First-principles data

We ran DFT (PBEsol) on ZnWN2 (P63/mmc) and found that its V/N is 9.7 Å³/atom.

We ran r2SCAN+rVV10 on Sc2S3 (R-3c) and found that its V/N is 21.0 Å³/atom.

We ran r2SCAN+D3(BJ) on PtPS (P213) and found that its V/N is 16.4 Å³/atom.

We ran rev-vdW-DF2 on Al5In3Se8 (Cm) and found that its V/N is 26.8 Å³/atom.

We ran SevenNet-0+D3(BJ) (machine-learned potential) on ordered Sb2S0.5Te2.5 (Cm) and found that its V/N is 30.2 Å³/atom.

We ran r2SCAN meta-GGA on Zr4Ga2BC (P2/m) and found that its V/N is 17.3 Å³/atom.

When PtTeSe4 (P-1) is calculated with rVV10, the V/N is 24.7 Å³/atom.

When ordered Cu2Mo0.5W1.5O7 (P1) is calculated with r2SCAN meta-GGA, the V/N is 12.2 Å³/atom.